the elementary reaction *Al(Me-amd)(CH3)2 → *Al(Me-amd)(CH3) + *CH3 on CoAl(110) (Al/Co termination) (Me-amd: N,N'-dimethylacetamidinate) was studied in optB88-vdW//rev-vdW-DF2 (remark: the same calculation in rev-vdW-DF2 missed its lab check; a bond is so stretched that an adsorbate may be little more than its pieces), where its barrier height from the adsorbed reactant to the transition state equals 0.24 eV. Within r²SCAN with a full core hole, an O atom (neighbours Ga at 1.87 Å (which has 4 O), In at 2.12 Å (5 O), In at 2.15 Å (5 O)) in amorphous indium gallium zinc oxide with an atomic ratio of In:Ga:Zn = 2:2:1 (defect-free, quenched sample 2, 1 eV broadening, energy scale calibrated to ZnO's measured peak) (remark: not checked against measurements; a learned potential made the glass) is found to have an absolute height of the 1st of 4 peaks in the oxygen K-edge absorption spectrum of 1.10 Mb, a maximum cross-section σ_max of O K-edge absorption peak 2 of 4 of 0.60 Mb, an O K-edge absorption cross section at the 3rd of 4 peaks of 0.71 Mb and an oxygen K-edge X-ray absorption cross section at peak 4 of 4 of 0.43 Mb. Within r²SCAN+rVV10 on rev-vdW-DF2 geometries, an ordered monolayer of the carboxylic acid C13H26O2 (R-COOH → RCOO* + ½ H2, R = dodecyl) on clean molybdenum (110) surface (4.09 molecules per nm², 2 per cell) (remark: this kind of calculation missed its lab check; such changes were mostly too negative; a carboxylate has bent over, and binds through its carbon too) is found to have a Φ_coated − Φ_uncoated of -0.86 eV. Within HSE06 ΔSCF on r²SCAN+rVV10 geometries, a C atom (bonded to 2 O and C) of intact adsorbed tBuCOOH on hydroxylated monoclinic HfO2(-111), with 2.3 terminal OH and 2.3 bridging OH per nm² (coverage 0.76 per nm²) (remark: its lab check passed, but had no case like this; at best metastable, as a reacted form is lower; less sure, as electrons probably drifted into a level that the hole pulls down) is found to have a binding energy Eb of the carbon 1s level with respect to the vacuum level of the surface without adsorbates (calibrated to one measured line) of 294.22 eV. the aqueous equilibrium [Ni(H2PO4)(H2O)5]⁺ + H2PO4⁻ ⇌ [Ni(H2PO4)2(H2O)4] + H2O (ligand, in any protonation state: phosphate) was studied in r²SCAN-D4/SMD//B3LYP-D4 with 12 explicit outer waters (remark: the same calculation in ωB97M-V/SMD missed its lab check; the method's mean absolute error on like measurements is 1.9 log units), where its decadic logarithm of the complexation constant at 25 °C equals -1.3. Within ωB97M-V//ωB97X-D3(BJ), Ni(CO)4⁺ → Ni(CO)3⁺ + CO (gas phase) (remark: not checked against measurements; unsure, as CCSD(T) disagrees; the double hybrid and the other functionals disagree; may be wrong, to judge by measurements) is found to have a dissociation energy at 0 K of 0.80 eV. the aqueous half-reaction [MoOCl2(H2O)3] + H⁺ + e⁻ ⇌ [MoCl2(OH)(H2O)3] was studied in r²SCAN-D4/SMD//B3LYP-D4 with no outer waters (remark: the same calculation in ωB97M-V/SMD missed its lab check; the method's mean absolute error on like measurements is 0.26 V), where its standard redox potential (vs. SHE) equals 0.01 V. the gas-phase reaction AlF3(py) → AlF3 + pyridine (py: pyridine) was studied in a collision-limit estimate on ωB97M-V//PBE0-D3(BJ) (remark: not checked against measurements), where its log10 of the upper-bound first-order rate constant (s⁻¹) in the high-pressure limit at 200 °C equals -1.9, its log10 of the upper-bound first-order rate constant (s⁻¹) in the high-pressure limit at 300 °C equals 1.5 and its log10 of the upper-bound first-order rate constant (s⁻¹) in the high-pressure limit at 400 °C equals 3.9. cubic AlRu in Pm-3m, no. 221 (0.2 at.% excess Ru) was studied in r²SCAN + dilute-defect thermodynamics (remark: this method missed its lab check on diffusion in compounds; uses lower magnetic states in which it wasn't relaxed), where its apparent activation energy for diffusion by the Al vacancy mechanism at 300 °C, including vacancy formation and migration equals 4.73 eV, its apparent activation energy for diffusion by the Ru vacancy mechanism at 300 °C, including vacancy formation and migration equals 4.08 eV, its apparent diffusion activation energy at 300 °C, Al antisite–vacancy complex mechanism, formation plus migration equals 6.10 eV, its apparent diffusion activation energy at 300 °C, Ru antisite–vacancy complex mechanism, formation plus migration equals 4.45 eV and its Q_eff (300 °C, Ru interstitial, formation + migration) equals 4.86 eV. Within HSE06, a substitutional As impurity at the O site in cubic O3Sc2 is found to have a dNN(As–O) at q = +5 of 1.75 Å, a magnitude of the As displacement from its lattice site for defect charge +5 of 1.64 Å, a dNN(As–O) at q = +4 of 1.76 Å, a magnitude of the As displacement from its lattice site for defect charge +4 of 1.75 Å, a dNN(As–O) at q = +3 of 1.83 Å and a magnitude of the As displacement from its lattice site for defect charge +3 of 1.74 Å. Within ωB97M-V//ωB97X-D3(BJ), gaseous RuCl (name: ruthenium monochloride) (remark: not checked against measurements; unsure, as CCSD(T) disagrees; includes a large, rough spin-orbit shift; not a one-electron transition, so may not be a spectrum's first strong band) is found to have a vertical EA of 1.16 eV. Within r2SCAN, a Zn atom (neighbours O at 1.89, 1.97 and 2.02 Å; H at 1.65 Å; nearest metal Ga at 3.16 Å; 1.65 Å from the defect) at interstitial H (charge -1; as H on metal; nearest metals Zn at 1.7 Å, In at 1.9 Å, Ga at 3.1 Å, Ga at 3.4 Å and Zn at 3.4 Å) in low-density amorphous structure of InGaZnO4 at 5.53 grams per cubic centimetre (remark: not checked against measurements; a learned potential made the glass; usually not the lowest form at this charge; without the cell's charged background, about 0.2 eV higher per unit of positive charge; with the core hole its sign may differ) is found to have a ΔEB(Zn 1s, initial state) with respect to the pristine-film Zn average of 0.10 eV and a Zn 1s binding energy shift without final-state effects, relative to the same atom in the absence of the defect of -0.02 eV. wurtzite Al0.67Sc0.33N containing 8.33 at.% yttrium relative to total cations ((0001) film at 0% biaxial strain, one quasi-random Al28Sc16Y4N48 cell, single domain) was studied in PBEsol (remark: the same calculation in r2SCAN+rVV10 missed its lab check), where its effective piezoelectric coefficient d33,f of a clamped film along the film normal equals 16.28 pm/V. the product complex for HfI4 + SiCl(OSiH3)3 → HfClI3 + SiI(OSiH3)3 in the gas phase (singlet; second reactant: a molecular model of a chloride; surface modeled: silica) was studied in r²SCAN-D4//ωB97X-D3(BJ) (remark: not checked against measurements), where its 298 K enthalpy referenced to the isolated reactants equals -6.3 kJ/mol. Within rev-vdW-DF2, SiHF3 adspecies on the Si termination of tetragonal WSi2(112) (remark: this method missed its lab check on binding energies) is found to have a ΔG_ads (harmonic approximation, 200 °C, 10 Pa) of 0.87 eV, a ΔG_ads (harmonic approximation, 300 °C, 10 Pa) of 1.08 eV and a ΔG_ads (harmonic approximation, 400 °C, 10 Pa) of 1.29 eV. A surface Si atom (bonded to 4 Ni and Si, and to N of the adsorbate; level with the adsorbate-free surface's top heavy atom) beside intact adsorbed pyridine on clean NiSi(010) slab (Miller indices referred to the Pnma cell with b shortest) (coverage 0.89 per nm²) was studied in r²SCAN on r²SCAN+rVV10 geometries (remark: the thin slab distorts; the surface is metastable, as it has a lower form), where its net Bader charge of the silicon atom in the ground state equals 0.92 e and its final-state Bader charge of Si, including the core-hole charge equals 0.20 e.